Calculated properties

1. orthorhombic W-Rh-Pt compound WRhPt2 [Pmmn]: r2SCAN resistivity–mean free path product along the worst axis 32.8 ×10⁻¹⁶ Ω m²
2. orthorhombic Mg-Ag-Zn compound Mg11Ag4Zn9 [Cmmm]: r2SCAN resistivity–mean free path product along the worst axis 15.3 ×10⁻¹⁶ Ω m²
3. rhombohedral Mg-Pd-Al compound Mg16PdAl12 [R3m]: r2SCAN resistivity–mean free path product along the worst axis 21.1 ×10⁻¹⁶ Ω m²
4. rhombohedral Ca3Y5S8 (calcium yttrium sulfide) [R-3m]: r2SCAN resistivity–mean free path product along the worst axis 21.2 ×10⁻¹⁶ Ω m²
5. orthorhombic Sc-Ni-Pt compound Sc6Ni2Pt [Immm]: r2SCAN resistivity–mean free path product along the worst axis 37.6 ×10⁻¹⁶ Ω m²
6. Sc2CuZn2 [C2/m]: r2SCAN resistivity–mean free path product along the worst axis 28.9 ×10⁻¹⁶ Ω m²
7. NbPd9Cu2 [P4/mmm]: r2SCAN resistivity–mean free path product along the worst axis 14.5 ×10⁻¹⁶ Ω m²
8. orthorhombic Pd-Pt compound Pd3Pt [Cmmm]: r2SCAN resistivity–mean free path product along the worst axis 6.07 ×10⁻¹⁶ Ω m², degree of transport spin polarisation -13 %
9. trigonal Co2Si3 (cobalt silicide) [P-3m1]: r2SCAN resistivity–mean free path product along the worst axis 22.3 ×10⁻¹⁶ Ω m²
10. hexagonal La-Rh-Pt-In compound La3Rh2PtIn3 [P-62m]: r2SCAN resistivity–mean free path product along the worst axis 35.9 ×10⁻¹⁶ Ω m²
11. orthorhombic PdTi6N4 (palladium titanium nitride) [Cmcm]: r2SCAN resistivity–mean free path product along the worst axis 38.2 ×10⁻¹⁶ Ω m²
12. monoclinic YbH2P2O7 [C2/c]: r2SCAN resistivity–mean free path product along the worst axis 632 ×10⁻¹⁶ Ω m²
13. hexagonal Ta-Pd-Ga compound Ta2PdGa3 [P63/mmc]: r2SCAN resistivity–mean free path product along the worst axis 29.4 ×10⁻¹⁶ Ω m²
14. tetragonal Mn-Rh-Sn compound MnRhSn4 [I422]: r2SCAN resistivity–mean free path product along the worst axis 35.4 ×10⁻¹⁶ Ω m²
15. orthorhombic Sr-Ir-Al compound Sr2Ir2Al [Immm]: r2SCAN resistivity–mean free path product along the worst axis 38.7 ×10⁻¹⁶ Ω m²
16. orthorhombic Ca-Cu-Sn compound CaCu6Sn6 [Immm]: r2SCAN resistivity–mean free path product along the worst axis 25.6 ×10⁻¹⁶ Ω m²
17. Pd5Se2 [C2/c]: r2SCAN resistivity–mean free path product along the worst axis 23.6 ×10⁻¹⁶ Ω m²
18. orthorhombic Au-In-Sn-Bi compound Au4InSnBi2 [Imma]: r2SCAN resistivity–mean free path product along the worst axis 10.9 ×10⁻¹⁶ Ω m²
19. tetragonal Sr-Mg-Ag-Zn compound Sr2MgAg3Zn4 [P-4m2]: r2SCAN resistivity–mean free path product along the worst axis 20.1 ×10⁻¹⁶ Ω m²
20. tetragonal La-Pt-In-Al compound La2Pt4InAl3 [P-4m2]: r2SCAN resistivity–mean free path product along the worst axis 38.9 ×10⁻¹⁶ Ω m²
21. Ca8Ag2Au [C2/m]: r2SCAN resistivity–mean free path product along the worst axis 29.6 ×10⁻¹⁶ Ω m²
22. orthorhombic Cr2CoC (chromium cobalt carbide) [Pnma]: r2SCAN resistivity–mean free path product along the worst axis 63.9 ×10⁻¹⁶ Ω m²
23. LaPt2Cu3 [Cmmm]: r2SCAN resistivity–mean free path product along the worst axis 27.8 ×10⁻¹⁶ Ω m²
24. orthorhombic Sc-Pd-Zn compound Sc3Pd2Zn9 [Immm]: r2SCAN resistivity–mean free path product along the worst axis 21.1 ×10⁻¹⁶ Ω m²
25. cementite-type Pd3P: r2SCAN resistivity–mean free path product along the worst axis 20.3 ×10⁻¹⁶ Ω m²
26. Pd3Au4Zn4 [Immm]: r2SCAN resistivity–mean free path product along the worst axis 13.7 ×10⁻¹⁶ Ω m²
27. Sc2Fe3Ga4 [Fmmm]: r2SCAN resistivity–mean free path product along the worst axis 15.6 ×10⁻¹⁶ Ω m², degree of transport spin polarisation 50 %
28. orthorhombic V-Cu-Al compound V6CuAl5 [Immm]: r2SCAN resistivity–mean free path product along the worst axis 35.5 ×10⁻¹⁶ Ω m²
29. Pt13Cu3 [Amm2]: r2SCAN resistivity–mean free path product along the worst axis 8.63 ×10⁻¹⁶ Ω m²
30. LaCuZn [P-62m]: r2SCAN resistivity–mean free path product along the worst axis 17.8 ×10⁻¹⁶ Ω m²
31. Eu5V3O7S6 [Pmmn]: r2SCAN resistivity–mean free path product along the worst axis 193 ×10⁻¹⁶ Ω m², degree of transport spin polarisation 100 %
32. rhombohedral Sc-Ru-Ga-Sn compound Sc4Ru2GaSn [R-3m]: r2SCAN resistivity–mean free path product along the worst axis 16.7 ×10⁻¹⁶ Ω m²